1. amorphous InGaZnO4 of low density (5.24 g/cm³), O atom (bonded to 2 Ga and 1 Zn; 3.43 Å from the defect) at an O vacancy (charge +2; the missing O was bonded to 1 Ga and 2 Zn; nearest metals Zn at 1.9 Å, Zn at 2.0 Å, Ga at 2.2 Å, Zn at 3.3 Å and Ga at 3.5 Å): DFT (r2SCAN) (remark: such values missed their lab check; a learned potential made the glass) ¹⁷O NMR quadrupolar coupling parameter C_Q 4.09 MHz, EFG tensor asymmetry 0.49
2. zincblende Al<sub>0.67</sub>Sc<sub>0.33</sub>N with 2.08% La cation substitution, zero external stress, random alloy modelled by one Al<sub>31</sub>Sc<sub>16</sub>LaN<sub>48</sub> SQS: r2SCAN+rVV10 volume per cation 23.63 Å^3
3. amorphous 4:2:3 indium-gallium-zinc oxide, O atom (neighbours Zn at 1.98 Å (which has 4 O), Zn at 2.01 Å (5 O), In at 2.13 Å (5 O), In at 2.24 Å (5 O); 2.95 Å from the defect) at an O vacancy (charge +1; the missing O was bonded to 4 In; nearest metals In at 2.2 Å, In at 2.3 Å, In at 2.4 Å, In at 2.5 Å and In at 3.2 Å): HSE06 on r2SCAN geometries (remark: not checked against measurements; a learned potential made the glass; it may ionize in a larger cell; this form is never the stable one in HSE06) isotropic hyperfine interaction constant of the ¹⁷O nucleus -55.5 MHz, ¹⁷O hyperfine coupling A<sub>xx</sub> (smallest-magnitude principal value) -47.6 MHz, oxygen-17 principal hyperfine parameter A of intermediate magnitude -48.5 MHz, largest-magnitude principal value of the ¹⁷O hyperfine tensor -70.3 MHz
4. L21 ScAu<sub>2</sub>In, geometry optimized at the r²SCAN level: PBEsol + Boltzmann transport with a constant mean free path (remark: the same calculation in r2SCAN missed its lab check; the mean Hall coefficient's sign depends on the scattering that is assumed) ordinary low-field Hall coefficient R<sub>H</sub> at 295 K (negative for electrons) 1.08 ×10⁻¹⁰ m³/C
5. Cl interstitial in amorphous In-Ga-O (In:Ga = 1:5), E<sub>F</sub> − E<sub>CBM</sub> = 0, Δμ = 0 with respect to ½Cl<sub>2</sub>: DD-PBE0 (remark: a learned potential made the glass; not checked against measurements) standard deviation of the formation energy over sites, charge state -1 0.39 eV
6. a Si dangling bond (backed by three C) near the interface of SiO2 on 4H-SiC(11-20), 0.8 Å into the 4H-SiC from interface 2, total charge 0, reaction: Si-H → H in one of that atom's back bonds: HSE06 + transition-state theory with a kT/h prefactor (remark: one path at one site in one model; this method missed its lab check) log₁₀ of the forward reaction rate (s⁻¹) including zero-point energy at 125 °C -29.6, log₁₀ of the forward reaction rate (s⁻¹) including zero-point energy at 400 °C -12.0
7. molybdenum monophosphide [P-6m2], self-supporting film (orientation (0001), thickness 1.11 nm), conduction along [11-20] at 300 K, decomposed by atomic-sphere projection, 7 layers of atoms, each face ending in phosphorus: DFT (r2SCAN) (remark: very sensitive to the Fermi level) layer-resolved ballistic conductance fraction (layer 1 from the top, P plane) 8.9 %, layer-resolved ballistic conductance fraction (layer 2 from the top, Mo plane) 28.2 %, layer-resolved ballistic conductance fraction (layer 3 from the top, P plane) 2.5 %, layer-resolved ballistic conductance fraction (layer 4 from the top, Mo plane) 20.7 %
8. t-phase Hf<sub>0.5</sub>Zr<sub>0.5</sub>O<sub>2</sub> (P42/nmc) with 6.25% Ba (cation-site basis) and 3.12% compensating O vacancies (O-site basis), Hf<sub>15</sub>Zr<sub>15</sub>Ba<sub>2</sub>O<sub>62</sub> SQS supercell, one configuration, matched to the polar phase's (111) plane at +2% biaxial strain, own lowest-energy orientation: r2SCAN+rVV10 (remark: the tetragonal cell is distorted, and is tetragonal only on average) density 7.889 g/cc, effective infrared-active mode frequency 235 cm-1
9. FeF<sub>2</sub>(CO)<sub>2</sub>⁻(g) → FeF(CO)<sub>2</sub>(g) + F⁻(g): ωB97M-V//ωB97X-D3(BJ) (remark: not checked against measurements; a ground state's spin is unsure; spin-contaminated) fragmentation energy at 0 K 3.01 eV
10. polar orthorhombic (Pca21) Hf0.5Zr0.5O2, (011) film at -2% biaxial strain, one quasi-random Hf16Zr16O64 cell, single domain, axis 1 the long one and 3 along the polarization as counted from fluorite: r2SCAN+rVV10 (remark: not checked against measurements) elastic stiffness C<sub>44</sub> 93 GPa, elastic stiffness C<sub>55</sub> 104 GPa, elastic stiffness C<sub>66</sub> 146 GPa
11. hydroxylated bixbyite-type In<sub>2</sub>O<sub>3</sub>(111) (3.4 bridging OH nm⁻²), band of the bend of OH bonded to two In (one mode per cell) at the reacting site before the step O-H* + MoO2Cl2 → O-MoO2Cl* + HCl, cell area 1.8 nm²: DFT-PBEsol (remark: such values missed their lab check in r2SCAN+rVV10) harmonic frequency 750 cm-1
12. wurtzite GaN with Ca on 16.7% of the cation sites and Ta on 8.33% of the cation sites, stress-free, one quasi-random Ga36Ca8Ta4N48 cell: r2SCAN+rVV10 volume per cation 24.90 Å^3, c/a ratio 1.599, mean u parameter 0.3813